Within GGA-PBEsol, the (10-10) surface of CoCuSn2 (P-3m1) (10.3 Å film) is found to have a surface energy of 1.25 J/m².